DFT results

crystal; symmetry; system; functional; remark; ε(0); observed
Ba5Sb2P2; Cc; -; r2SCAN meta-GGA; doubtful; 21.3; -
KAlGeO4; I-4; -; DFT (PBEsol); -; 5.9; -
GaAsS4; I-4; -; DFT (PBEsol); -; 9.8; -
AgBr; P42/mnm; -; DFT (PBEsol); doubtful; 6.8; AgBr (Fm-3m): static permittivity = 12.2 (298 K, at 1 MHz)
NaLiSrSiO4; I-4; biaxially strained by -2% in the (001) plane; DFT (PBEsol); -; 9.9; -
Na2CdBr4; Cmmm; -; r²SCAN+D4; -; 6.0; -
NaIH6; R-3m; -; DFT (PBEsol); -; 11.7; -
Ca4P2ClI; R-3m; -; r2SCAN meta-GGA; -; 12.4; -
CdHfO3; R-3; at the lattice parameters of MgHfO3; DFT (PBEsol); -; 12.2; -
Rb2NaAlH6; Fm-3m; -; DFT (PBEsol); -; 7.9; -
ScGa2AlN4; Pmm2; -; DFT (PBEsol); -; 11.0; -
Na2AgPO4; I-42m; -; DFT (PBEsol); -; 6.1; -
ZrRhAs; F-43m; -; DFT (PBEsol); -; 22.6; -
CsCaP; P4/nmm; biaxially strained by -0.5% in the (001) plane; r2SCAN meta-GGA; -; 11.4; -
Cs2HfF6; P-3m1; -; r²SCAN+D3(BJ)-ATM; -; 7.0; -
ZnLaLuSiO6; R3; -; r2SCAN meta-GGA; -; 20.7; -
Na2LiAg3C6; R32; uniaxially strained by +0.75% along [11-20]; DFT (PBEsol); -; 5.4; -
wurtzite MgTe; -; under +4.5% shear between [11-20] and [1-100]; DFT (PBEsol); -; 8.0; unstrained MgTe (β, wurtzite, P63mc): static permittivity = 6.1
Na2YBiTe3Se; Pm; ε_biax = +2% in the (010) plane, all other strains zero; r2SCAN meta-GGA; -; 24.1; -
vacancy-ordered double perovskite Cs2HfBr6; Fm-3m; started as I4/m; r2SCAN meta-GGA; -; 6.4; -
K2PdBr4; I4/mmm; -; r2SCAN meta-GGA; -; 5.1; -
CdIn2SiO6; R3; biaxially strained by +2.25% in the (0001) plane; r2SCAN meta-GGA; -; 15.1; -
Rb3K3Te2SSe3; R3; -; r²SCAN+D3(BJ)-ATM; doubtful; 5.9; -
MgHgSi2P4; I-4; -; DFT (PBEsol); -; 13.9; -